First-principles data

Crystal & Symmetry & Case & Functional & Remark & Result \\
\hline
CaCu$_{2}$O$_{3}$ & No. 59 & - & r2SCAN & - & D(E) averaged from about 0.4 eV below to about 0.4 eV above E$_{F}$ 0.300 states/eV per atom \\
Nb$_{2}$IrCo$_{3}$ (10-10) surface & No. 194 & 8.2 Å film & r2SCAN & - & surface energy per unit area 2.68 J/m^2 \\
HfSTe & No. 156 & two-dimensional structure, 3 layers & r2SCAN+D3(BJ) & - & ionization potential 4.78 eV \\
Ta$_{2}$Mo$_{2}$Se$_{5}$Te$_{3}$ & No. 156 & I$_{Te}$ defect (site 1 of 3), 1 in 9 & HSE06 & - & D(E) averaged from about 0.4 eV below to about 0.4 eV above E$_{F}$ 0.208 states/eV per atom; largest on-site spin moment 0.485 μB \\
stannite-type copper zinc germanium sulfide & - & O$_{S}$ defect, 1 in 16 & PBEsol & - & energy of substitution -0.59 eV \\
In$_{2}$Al$_{5}$GeSb$_{6}$ & No. 1 & far pair & r2SCAN & doubtful: the reference from which the result counts may be unsound & energy change ΔE on forming the pair from isolated defects 0.093 eV \\
sodium tetrafluoroaluminate & No. 11 & Zn$_{Al}$ defect, 1 in 4 & PBEsol+U & - & net spin magnetic moment per cell 1 μB; largest on-site spin moment 0.192 μB \\
HfSn$_{2}$Se$_{6}$ & - & Ta$_{Hf}$ defect in a sheet, 1 in 4 & LDA & doubtful & workfunction 6.02 eV \\
Ca3Nb3Ir6Al2Zn & F222 & - & MACE-MPA-0 (machine-learned potential) & - & ΔE$_{f}$ -0.56 eV per atom \\
MgLaNiAl & - & thin (110)-oriented layer, about 8 Å thick (on the ordered crystal's own axes) & TASK & - & D(E) averaged from about 0.2 eV below to about 0.2 eV above E$_{F}$ 0.632 states/eV per atom \\
Cs2IrCl4Br2 & I4/mmm & (101) surface, 11.9 Å film & rMS-RPBEl & - & D(E) averaged from about 0.2 eV below to about 0.2 eV above E$_{F}$ 0.820 states/eV per atom; spin polarisation in the vicinity of the Fermi level -92.45 %; largest on-site spin moment 0.628 μB \\
Ge$_{13}$C & No. 119 & Ga$_{Ge}$ defect (site 4 of 7), 1 in 26 & r2SCAN & - & energy of substitution 0.12 eV \\
ZrTiB$_{4}$ (11-20) surface & No. 191 & 4.6 Å film & GAM & doubtful: it includes the strain energy of another functional's geometry & surface energy per unit area 4.17 J/m^2 \\
Zr$_{2}$CuGe$_{4}$ (001) surface & No. 63 & 9.4 Å film & SG4 & - & workfunction 4.18 eV \\
Cu2O & Pn-3m & Sb substituting for Cu, 1 in 16 & PBEsol & - & theoretical E$_{gap}$ (HOMO-LUMO) 0.000 eV \\
Mn$_{2}$Fe$_{2}$Co$_{3}$ & No. 139 & - & PBEsol & - & theoretical band gap 0.00 eV \\